Task: estimate the DFT (r2SCAN) result for the (010) surface of MgY2HfO6 (P21/c) (11.3 Å film).
Answer: ionization potential 6.10 eV